First-principles data

monoclinic HfO$_{2}$ (space group P2$_{1}$/c), Sn–C defect pair (Sn$_\text{Hf}$–C$_\text{O}$), on the O site with 3 Hf neighbours at a mean 2.08 Å, net spin 0 μB at charge +2 and 1 μB at charge +1, in a metastable form at charge +1 by HSE06 hybrid DFT (remark: it has rearranged away from the named sites; one charge is never the lowest (negative U)) → (+/2+) defect level above the top of the valence band 4.70 eV, (+/2+) defect level below the bottom of the conduction band 1.02 eV
Ga-site vacancy close to the interface of SiO$_{2}$ on the polar Al$_{0.25}$Ga$_{0.75}$N faces, 5.8 Å into the Al0.25Ga0.75N from interface 1, the metal face, (0001), of Al0.25Ga0.75N against SiO2, at a site bonded to 4 N by HSE06 hybrid DFT (remark: one site in one model; a broken-symmetry spin state) → spin-only total magnetic moment of the supercell, charge state +1 0.00 Bohr magnetons, shortest N–N internuclear distance across the vacancy with defect charge q = +1 3.53 Å, max. Hirshfeld spin per atom (N, q = +1) -0.76 Bohr magnetons